transition-state theory on HSE06-D3(BJ)//r2SCAN+rVV10 gives the reaction O-H* + NbF5 → O-NbF4* + HF (first ligand exchange) on hydroxylated α-Al2O3(0001), with 15.3 bridging OH per nm² (1.37 nm² cell) (remark: r2SCAN+rVV10 missed its lab check on barriers; other bonds change too) a lg(k/s⁻¹) for passage over the barrier from the adsorbed state at 100 °C of 2.4, a lg(k/s⁻¹) for passage over the barrier from the adsorbed state at 200 °C of 4.4, a lg(k/s⁻¹) for passage over the barrier from the adsorbed state at 300 °C of 5.6 and a lg(k/s⁻¹) for passage over the barrier from the adsorbed state at 400 °C of 6.5.
ωB97M-V/SMD//B3LYP-D4 predicts that the fourth transition state in the aqueous cleavage of the Si-H bond of SiH2(NH2)-H (a cluster model of hydrogen-rich nitride or polysilazane) by OH⁻ (3 further explicit waters, etchant at 1 mol/L, associative path; at this point: Si-H breaks) has a Si-H Wiberg bond order (bond to the leaving group) of 0.23, a q_IAO(central Si) of 1.25 e and an IAO charge on the leaving H of -0.47 e.
HSE06 gives an O vacancy near the interface of HfO2/SiO2 on the Si(001) substrate (2.8 Å into the amorphous HfO2 from interface 3, the second interface of SiO2 with HfO2, at a site bonded to 4 Hf) (remark: one site in one model; this method missed its lab check) an a_iso (177Hf, atom with the most spin, q = +1) of 123.9 MHz.
RPBE gives the Si vacancy on Si-terminated C49 TiSi2(021) (top atoms shifted to the lowest form found in the cut's own cell) (remark: the same calculation in r2SCAN missed its lab check on pure metals' adatoms; its lowest form is 2 × Si vacancy plus Si adatom; a lower path may exist; may depend on the cell's size; uses lower magnetic states in which it wasn't relaxed) a migration barrier perpendicular to [100] of 1.37 eV, a sum of formation and migration energies for diffusion across [100], stoichiometric composition at 300 °C of 1.76 eV and a ΔE_mig (⊥ [100], relative to lowest metastable state on path) of 1.23 eV.
RPBE+D4 predicts that Cl diffusion along the coincidence interface of Rh(111) with two sheets of graphene (matched at 13:16 surface cells, rotated by 13.9°, graphene strained by -1.6% and -1.6%) (remark: the same calculation in r2SCAN missed its lab check; an idealized interface; its electronic state is unsure; its dispersion energy is unsure) has an activation energy for migration of the Cl–vacancy pair on Rh sites along [-101] of 1.44 eV, an activation energy for migration of the Cl–vacancy pair on Rh sites along [1-21] of 1.44 eV, an activation energy for migration of the Cl interstitial or interstitialcy along [-101] of 0.74 eV and an activation energy for migration of the Cl interstitial or interstitialcy along [1-21] of 0.74 eV.
PBEsol predicts that the band of the bend of OH bonded to Si (mixed with the motion of the slab's own bonds; the 3rd highest in wavenumber of 3 such; one mode per cell) at the reacting site before the step O-H* + Si(nPr)(OMe)3 → O-Si(nPr)(OMe)2* + MeOH on a-SiO2 terminated by OH at an areal density of 4.1 nm⁻² (1.5 nm² cell) (remark: not checked against measurements; one small patch, and a learned potential made the glass; less sure, as it couples to atoms that were held) has an infrared band strength per cell for out-of-plane polarisation of 23 km/mol.
HSE06 predicts that the (Sn_Hf–Cu_i) defect complex in monoclinic hafnia (in its lowest form at each charge) (remark: the supercell may bias an open shell's anisotropy; not checked against measurements) has a formation energy relative to the unstrained crystal at -1.5% hydrostatic volume strain, charge +2, Fermi energy at the valence band edge of 125 meV, a formation energy relative to the unstrained crystal at +1.5% hydrostatic volume strain, charge +2, Fermi energy at the valence band edge of -157 meV, an E_form(ε_biax = -2%) − E_form(ε_biax = 0), (001) plane, q = +2, E_F = E_V of 134 meV, an E_form(ε_biax = +2%) − E_form(ε_biax = 0), (001) plane, q = +2, E_F = E_V of -225 meV, a formation energy change ΔE_form at the VBM for defect charge +2 (uniaxial stress ∥ [100], -1% strain) of 27 meV and a formation energy change ΔE_form at the VBM for defect charge +2 (uniaxial stress ∥ [100], +1% strain) of -32 meV.
r2SCAN gives (Zn, Zr) co-doped layered hexagonal Al0.75Sc0.25N with 8.33% Zn and 8.33% Zr on the cation sites, layers held flat (stress-free, one quasi-random Al28Sc12Zr4Zn4N48 cell) (remark: not checked against measurements) an a-axis lattice constant of 3.451 angstrom and a c-axis lattice parameter of 4.362 angstrom.
PBE0-D3(BJ)//ωB97X-D3(BJ) gives the homogeneous gas reaction SiF4 + SiF2 → SiF3SiF3 (bond insertion) (remark: the same calculation in ωB97M-V missed its lab check on activation energies) a ΔH‡(298 K) relative to separated reactants on the singlet surface of 66.8 kJ mol⁻¹.
HISS gives the (C_Si–Co_i) defect complex in silicon (net spin 2 μB at charge +1 and 1 μB at charge 0) (remark: the pair isn't bound at some charges; such values missed their lab check) a vertical emission energy for radiative electron capture at charge state +1 of 0.09 eV, a Franck-Condon photoionization energy for electron release from charge 0 of 0.84 eV, a vertical PL energy, valence band hole captured by the defect at q = 0 of 0.59 eV and a vertical photoionization energy for hole emission from charge state +1 of 1.33 eV.
PBEsol + Landauer transport predicts that the Cl-decorated Σ9 (114)[1-10] symmetric tilt grain boundary in bcc W (interstitial, 1.17 solute atoms per nm²) (remark: the same calculation in r2SCAN missed its lab check on pure metals' clean boundaries; may not be converged) has a solute-induced increase in specific grain boundary resistance of 0.14 fΩ m², a resistance-area product of 1.37 fΩ m², a mean electron reflectance of 56.6 % and a Landauer–Büttiker conductance per unit area of 0.4139 ×10¹⁵ S/m².
LAK on r2SCAN geometries predicts that an O atom (neighbours In at 2.09 Å (which has 6 O), In at 2.21 Å (5 O), In at 2.22 Å (6 O), Zn at 2.37 Å (5 O); 2.62 Å from the defect) at an O vacancy with one H 2.2 Å away (charge -1; as H on metal; the missing O was bonded to 2 In and 1 Zn; the metals nearest to the vacant site are In at 1.6 Å, Zn at 1.7 Å, In at 2.4 Å, Ga at 3.3 Å and In at 3.5 Å) in amorphous multicomponent oxide with In, Ga and Zn cations in a mole ratio of 3:1:1 (remark: such values missed their lab check; a learned potential made the glass; it may ionize in a larger cell; metals trap two of the electrons, and in HSE06 such forms are almost never as stable as charge +1; the sign means little, as η is near 1) has an electric quadrupole coupling constant C_Q of the O-17 nucleus of -3.17 MHz and an asymmetry parameter of the nuclear quadrupole interaction of 0.92.